Computed values

According to r2SCAN meta-GGA, a W6Mo(32-51) slab (R-3) has a workfunction of 4.41 eV.

At the r2SCAN meta-GGA level, an Y4IrCu3(211) slab (Im-3m) shows a workfunction of 3.04 eV.

According to r2SCAN+rVV10, a Sr3Ni2Ga9(031) slab (Immm) (spin polarization neglected) has a workfunction of 3.33 eV.

According to r2SCAN meta-GGA, a Ti3MoC3(001) slab (Cmcm) has a workfunction of 4.17 eV.